In6NSb2PAs2 (space group Cm) by r2SCAN => min. Sb–1NN distance 2.755 Å, maximum distance from Sb to its first-shell neighbors 2.896 Å